{"compound": "ordered Si0.75Sn0.25", "space_group": "P-4m2, no. 115", "system": "under +1.6% of biaxial strain in the (001) plane", "method": "HSE06", "theoretical largest gap near E_F [eV]": 0.918, "theoretical energy gap between occupied and unoccupied states [eV]": 0.918}
{"compound": "ordered Ge0.4Si0.6", "space_group": "P-1, no. 2", "system": "In-for-Ge substitution (next to 2 Ge and 2 Si), 1 in 16", "method": "PBEsol", "theoretical largest gap near E_F [eV]": 0.292, "theoretical energy gap between occupied and unoccupied states [eV]": 0.000}
{"compound": "In3GaTe2Se2", "space_group": "Cm", "system": "sheet, 1 layer", "method": "PET-OMat-S+D3(BJ) (machine-learned potential)", "cleavage energy E_cl [J m-2]": 0.30}
{"compound": "MoP", "system": "slab cut parallel to the (10-10) plane, about 14 Å thick", "method": "PBEsol", "electron work function [eV]": 4.84}
{"compound": "PtNiGe2", "space_group": "Pmc21", "system": "(010) surface, 18.2 Å film", "method": "r2SCAN+rVV10", "remark": "doubtful: it includes the strain energy of another functional's geometry", "surface energy σ [J m-2]": 2.06}
{"compound": "(11-20)-oriented KYS2 surface", "space_group": "R-3m, no. 166", "system": "8.1 Å film", "method": "PBE", "VBM depth below vacuum [eV]": 4.71}
{"compound": "KRb2Ti3P3Br6", "space_group": "P-62m, no. 189", "method": "PBE", "remark": "doubtful: it includes the strain energy of another functional's geometry", "ΔE_mix vs. P-6m2 RbTiPBr2 and P-6m2 KTiPBr2 [meV/atom]": 0.644}
{"compound": "Ti4Fe3Co", "space_group": "Im-3m, no. 229", "method": "EAM (force field)", "volume [Å3/atom]": 14.1}
{"compound": "Hf2ZrS6", "space_group": "P-3m1, no. 164", "system": "As-for-S substitution (site 2 of 3), 1 in 24", "method": "LDA", "remark": "doubtful", "M_tot per cell [μ_B]": 0.477, "maximum site-projected spin moment [μ_B]": 0.103}
{"compound": "NbS2", "space_group": "R-3m, no. 166", "system": "ultrathin sheet, 3 layers", "method": "LDA", "electronic density of states near the Fermi level (within about 0.2 eV) [states/eV per atom]": 0.577}
{"compound": "Cd2AsBr", "space_group": "P3m1, no. 156", "system": "Ga-for-Cd substitution (4-fold site), 1 in 18", "method": "PBEsol", "substitutional energy [eV]": 0.03}
{"compound": "WTe2CrO12", "space_group": "Pmm2", "method": "PET-MAD-S 1.6 (machine-learned potential)", "remark": "doubtful: the cell and its end members may not have kept one structure", "ΔE_mix vs. Pmm2 W3CrO12 and Pmm2 Te3CrO12 [meV/atom]": -21.31}
{"compound": "BeZn2SSe2", "space_group": "P3m1", "system": "(11-20) surface, 5.7 Å film", "method": "r2SCAN+D4", "EA [eV]": 3.62}
{"compound": "BiSb3Te6", "system": "Br-for-Te substitution (site 1 of 6) in a sheet, 1 in 12", "method": "PBE", "a [Å]": 4.409, "lattice parameter b [Å]": 7.527, "z_max − z_min of the atomic positions [Å]": 7.391, "average nearest-neighbor distance at the 3-coordinate dopant site [Å]": 3.072, "ΔA_atom/A_atom [%]": 2.188}
{"compound": "TiSb2", "space_group": "I4/mcm, no. 140", "system": "Ge-for-Sb substitution, 1 in 16", "method": "PBEsol", "electronic density of states near the Fermi level (within about 0.4 eV) [states/eV per atom]": 0.417}
{"compound": "rutile-type ZrO2", "system": "neutral vacancy on the O sublattice, 24-atom cell, O-rich", "method": "r2SCAN+rVV10", "remark": "doubtful: it includes the strain energy of another functional's geometry", "defect formation enthalpy ΔH_f [eV]": 7.28}
{"compound": "half-Heusler YNiSb", "method": "LAK", "theoretical largest gap near E_F [eV]": 0.524, "theoretical energy gap between occupied and unoccupied states [eV]": 0.524}
{"compound": "rhombohedral Sb2Se3", "space_group": "R-3m", "system": "sheet, 3 layers", "measured": "Sb2Se3 (Pnma): electron affinity 4.15 eV", "method": "r2SCAN+rVV10", "EA [eV]": 4.93}
{"compound": "AlB3Sb2As2", "space_group": "Pm, no. 6", "method": "PBEsol", "volume [Å3/atom]": 18.3}
{"compound": "Mg2GaVP4", "space_group": "I-4, no. 82", "system": "neutral vanadium-on-Mg antisite defect (site 1 of 2), 32-atom cell", "method": "r2SCAN+D3(BJ)-ATM", "M_tot per cell [μ_B]": 3, "maximum site-projected spin moment [μ_B]": 1.584}
{"compound": "(10-10)-oriented MoN surface", "space_group": "P6_3/mmc, no. 194", "system": "9.8 Å film", "method": "r2SCAN", "remark": "doubtful: it includes the strain energy of another functional's geometry", "surface energy σ [J m-2]": 2.14}
{"compound": "(11-20)-oriented BePdF6 surface", "space_group": "R-3, no. 148", "system": "4.8 Å film", "method": "PBE", "nearest-neighbor distance averaged over all atoms [Å]": 1.701, "film thickness t from the outermost nuclear positions [Å]": 4.409, "shortest interatomic distance [Å]": 1.535}
{"compound": "ordered In0.5Al0.5P", "space_group": "P-4m2, no. 115", "system": "Sn-for-Al substitution, 1 in 8", "method": "PBE+D3(BJ)", "remark": "doubtful: it includes the strain energy of another functional's geometry", "substitutional energy [eV]": 1.99}
{"compound": "KBiO3", "space_group": "R-3c", "method": "MACE-MPA-0 (machine-learned potential)", "volume [Å3/atom]": 15.8}